First-principles data

Q: What does GGA-PBEsol give for In2Al3P5 (I-4m2) (at 1 GPa)?
A: The volume per atom is 22.0 Å^3/atom.

Q: What does r²SCAN give for Al3PAs2 (P6_3mc, no. 186) (-3% uniaxial strain along [1-100])?
A: The lattice constant a is 3.878 Å, the lattice parameter c is 19.60 Å, the calculated density is 3.337 g/cc, the mean NN distance is 2.393 Å, the minimum first-shell coordination distance d_min of As is 2.412 Å and the maximum first-shell bond length around arsenic is 2.461 Å.